According to DFT (LDA), Ta2O5 (space group Cmmm) (started as Cmmm) has a formation energy of -3.19 eV/atom. As measured, Ta2O5 (phase not stated) has a formation enthalpy of -2090.9 kJ/mol, or -3.0958 eV/atom (298 K).
According to DFT-r2SCAN, Sn2Hg3Se2Te3 (space group R3m) has a formation energy of -0.18 eV/atom.
At the WC level, Ti$_2$HfGeO$_8$ (space group Cmmm) (remark: doubtful: it includes the strain energy of another functional's geometry) shows a formation energy of -2.89 eV/atom.
At the AM05 level, MgSiPAs (space group I2$_1$2$_1$2$_1$) shows a formation energy of -0.33 eV/atom.
At the r2SCAN+SOC level, W$_2$Ti$_2$N$_3$ (space group I4/mmm) shows a formation energy of -1.08 eV/atom.
According to DFT-HSE06, MoVC (space group P31m) (remark: doubtful: it includes the strain energy of another functional's geometry) has a formation energy of -0.43 eV/atom.
According to DFT-PBEsol, InCd$_2$AuS$_4$ (space group I$\bar{4}$2m) has a formation energy of -0.47 eV/atom.
According to optB88-vdW, Ga$_3$RhZr$_3$Ge$_2$ (space group P$\bar{6}$2m) (remark: doubtful: it includes the strain energy of another functional's geometry) has a formation energy of -0.55 eV/atom.
According to DFT-HSE06, V$_2$CPb (space group P6$_3$/mmc) has a formation energy of -0.29 eV/atom.
According to SevenNet-l3i5 (machine-learned potential), Al$_2$Pt$_3$Mo (space group P4/mmm) has a formation energy of -0.74 eV/atom.
According to BEEF-vdW, PbPtLi$_2$Sr (space group I4mm) (remark: doubtful: it includes the strain energy of another functional's geometry) has a formation energy of -0.47 eV/atom.
At the BEEF-vdW level, In$_5$NAs$_3$Sb (space group R3m) shows a formation energy of 0.03 eV/atom.
At the rev-vdW-DF2 level, HfSnGe2O8 (space group Cm) (remark: doubtful: it includes the strain energy of another functional's geometry) shows a formation energy of -2.20 eV/atom.
According to DFT-r2SCAN, Ti$_2$Zr$_3$HfN$_6$ (space group P$\bar{3}$m1) has a formation energy of -1.90 eV/atom.
According to PET-MAD-S 1.6 (machine-learned potential), RuPt3 (space group Cmmm) has a formation energy of 0.07 eV/atom.
At the DFT-r2SCAN level, Ga$_2$C (space group P6$_3$/mmc) shows a formation energy of 0.41 eV/atom.
At the DFT-HSE06 level, ZnNi$_4$As$_3$ (space group P$\bar{6}$m2) (remark: doubtful: it includes the strain energy of another functional's geometry) shows a formation energy of -0.24 eV/atom.
At the r2SCAN+rVV10 level, ordered Sn$_{0.1875}$Si$_{0.3125}$Ge$_{0.5}$ (space group R3m) (remark: doubtful: it includes the strain energy of another functional's geometry) shows a formation energy of 0.08 eV/atom.
At the DFT-PBEsol level, Cu$_2$TiSb (space group P4/mmm) shows a formation energy of -0.19 eV/atom.
According to DFT (LDA), LiNbO3-type PbZnO$_3$ has a formation energy of -1.49 eV/atom.
At the DFT-HSE06 level, AlLi$_2$ (space group Cmmm) shows a formation energy of -0.13 eV/atom.
At the r2SCAN+rVV10 level, AuK$_2$As (space group Cmcm) shows a formation energy of -0.60 eV/atom.
At the DFT-PBEsol level, Zr$_2$SrCa$_2$O$_7$ (space group I4/mmm) (remark: doubtful: two programs disagree under PBEsol) shows a formation energy of -3.21 eV/atom.
According to MACE-MPA-0 (machine-learned potential), GaZn$_3$Pd$_3$Ba$_3$Si$_2$ (space group Cm) has a formation energy of -0.49 eV/atom.